| formula | case | functional | remark | result |
|---|---|---|---|---|
| an adlayer of vtms on Al/Cu-terminated η2-CuAl(001) (axes b < c < a) | 1.23 nm² cell, vtms: vinyltrimethylsilane, SiC5H12 | r2SCAN+rVV10//rev-vdW-DF2 | not checked against measurements; the surface itself rearranges; a forced packing, past saturation | E<sub>ads</sub> per adsorbate at 4.1 nm⁻² (average, negative = bound) -0.17 eV |
| COD overlayer on Ir(100) | 1.86 nm² cell, cod: 1,5-cyclooctadiene | rev-vdW-DF2 | not checked against measurements | E<sub>ads</sub> per adsorbate at 0.5 nm⁻² (average, negative = bound) -2.88 eV; E<sub>ads</sub> per adsorbate at 1.1 nm⁻² (average, negative = bound) -2.83 eV; E<sub>ads</sub> per adsorbate at 1.6 nm⁻² (average, negative = bound) -2.67 eV; E<sub>ads</sub> per adsorbate at 2.7 nm⁻² (average, negative = bound) -2.19 eV; E<sub>ads</sub> per adsorbate at 3.2 nm⁻² (average, negative = bound) -1.95 eV |
| NO adlayer on the Al-terminated Ni<sub>2</sub>Al<sub>3</sub>(10-11) surface | 1.21 nm² surface supercell | optB88-vdW//rev-vdW-DF2 | not checked against measurements; the surface itself rearranges | E<sub>ads</sub> per adsorbate at 9.9 nm⁻² (average, negative = bound) -3.56 eV; E<sub>ads</sub> per adsorbate at 10.8 nm⁻² (average, negative = bound) -3.34 eV |